MgZr3N (space group Pm-3m) by vdW-DF-cx => lowest zone-centre optic mode frequency (negative when imaginary) 174.3 1/cm